According to PBE, HgInGaTe4 in I-4 (+0.75% biaxial strain in the (001) plane) has a computed E$_{g}$ of 0.61 eV.